DFT results

compound  system  method  remark  Gibbs energy ΔG at 25 °C of the third intermediate referenced to the separated reactants (uncleaved bond, new ligand other than water at the metal centre) [kJ mol⁻¹]  TS4 Gibbs energy ΔG referenced to the separate reactants at 25 °C (Mo–O bond rupture) [kJ mol⁻¹]  ΔGPC relative to isolated reactants (T = 25 °C) [kJ mol⁻¹]
aqueous-phase scission of the molybdenum–oxygen bond in MoO₂(OH)-OMoO₂OH (a molecular model for MoO₃) by the HF₂⁻ ion  plus 2 explicit H2O, etchant conc. 1 M, route beginning with attachment of the incoming group to the metal  r2SCAN-D4/SMD//B3LYP-D4  this method missed its lab check; includes the metal's uptake of water; the metal may hold too few waters; forms with a further bridge, which can be much lower, were left out  -43.2  -20.7  -45.3